When FePd9Sn2 (space group P4/mmm, #123) is calculated with r2SCAN meta-GGA, the N(E_F) including spin-orbit coupling is 0.46 per eV per atom.
When Na2PbGeBr6 (space group R3, #146) is calculated with r2SCAN+rVV10, the computed min. direct gap (incl. SOC) is 1.95 eV.
We ran r2SCAN meta-GGA on L21 Rh2FeSn and found that its rhodium 4d density of states at the Fermi energy per eV per rhodium atom is 0.53, its iron 3d density of states at the Fermi energy per eV per iron atom is 0.70, its tin 5s density of states at the Fermi energy per eV per tin atom is 0.011 and its tin 5p density of states at the Fermi energy per eV per tin atom is 0.20.
We ran r2SCAN with spin–orbit coupling on K3HgZn2F9 (space group P-3m1, #164) and found that its r2SCAN band gap with spin-orbit coupling is 2.66 eV.